Calculated properties

When KCuThSe3 in Cmcm is calculated with r2SCAN+rVV10, the K 3p electron count per atom (filled states) is 6.0, the centre of gravity of the occupied K 3p states with respect to the top of the valence band is -13.52 eV, the Cu 3d electron count per atom (filled states) is 9.7, the centre of gravity of the occupied Cu 3d states with respect to the top of the valence band is -1.59 eV, the Th 6d electron count per atom (filled states) is 2.4 and the Th 5f electron count per atom (filled states) is 0.7.
When Ag2AlAu4Sr2 in No. 139 is calculated with r²SCAN, the aluminum electric field gradient (V_zz) is 0.72 ×10²¹ V/m², the asymmetry parameter of the electric field gradient at Al is 0.00, the abs(C_Q) for Al is 2.54 MHz and the highest-frequency Al NQR line is 0.761 MHz.
We ran r²SCAN on Na4Ag in I41/a and found that its distance between the nearest sodium and silver atoms is 3.04 Å.
When Cu2Ga2IrNiTi2 in No. 115 is calculated with r²SCAN, the modulus of rigidity (G) is 45.8 GPa, the Young's modulus E is 127 GPa, the Poisson's ratio (μ) is 0.38, the mass density is 9.50 g/cm3, the bulk modulus of elasticity is 180 GPa and the elastic anisotropy index Aᵁ is 5.3.
When SrIrSn2Ge in I4mm is calculated with r²SCAN, the interband ε_2 at 0.5 eV is 35, the interband ε_2 at 0.75 eV is 29, the interband ε_2 at 1 eV is 31, the interband ε_2 at 1.25 eV is 39, the interband ε_2 at 1.5 eV is 28 and the interband ε_2 at 2 eV is 17.
When C7H20Cl3CoN4O5 in Pc is calculated with r2SCAN+rVV10, the cobalt electric field gradient (V_zz) is 7.98 ×10²¹ V/m², the asymmetry parameter of the electric field gradient at Co is 0.08, the abs(C_Q) for Co is 81.1 MHz and the highest-frequency Co NQR line is 17.4 MHz.
When Cs2SrU3S8 in R3m is calculated with r2SCAN+rVV10, the magnetic moment per atom is 0.43 μ_B/atom.
We ran r²SCAN on Pd6GeSb in P4/mmm and found that its theoretical electronic band gap E_g with SOC included is 0.00 eV.
When U2CmO6 in Cc is calculated with r2SCAN+U, the local magnetic moment on Cm is 6.45 Bohr magnetons.
When AlLa3Se7Ti in No. 173 is calculated with r2SCAN+rVV10, the basal-plane hole effective mass is 19 m0 and the hole effective mass along the c axis is 0.67 m0.
When Ba3CaLa2Te6 in No. 12 is calculated with r2SCAN+rVV10, the N_5d(E_F) of Ba in states/(eV·Ba atom) is 0.54, the N_3d(E_F) of Ca in states/(eV·Ca atom) is 0.23, the N_5d(E_F) of La in states/(eV·La atom) is 1.02, the N_4f(E_F) of La in states/(eV·La atom) is 0.15, the N_5s(E_F) of Te in states/(eV·Te atom) is 0.002 and the N_5p(E_F) of Te in states/(eV·Te atom) is 0.047.
We ran r²SCAN on CaCsF6Sc in No. 74 and found that its cesium electric field gradient (V_zz) is -1.54 ×10²¹ V/m², its asymmetry parameter of the electric field gradient at Cs is 0.14, its abs(C_Q) for Cs is 0.128 MHz, its highest-frequency Cs NQR line is 0.027 MHz, its calcium electric field gradient (V_zz) is 2.77 ×10²¹ V/m² and its asymmetry parameter of the electric field gradient at Ca is 0.61.